Calculated properties

formula  system  functional  remark  ΔE_vac relative to the adsorbate-free surface [eV]
hydroxylated α-cristobalite SiO₂(101) (single silanols, 4.9 OH/nm²)  adsorbed product of the step O-AlEt2* + H2O → O-AlEt(OH)* + C2H6 (earlier: AlEt3 monomer binds at O-H and loses Et as C2H6), coverage 0.61 per nm²  r²SCAN on r²SCAN+rVV10 geometries  the product may have lower forms  -0.17